Computed values

Compound	Space group	Theory	Mass that the first step takes up as Mg [%]
Zr3SiB5	#189	DFT (r2SCAN)	6.8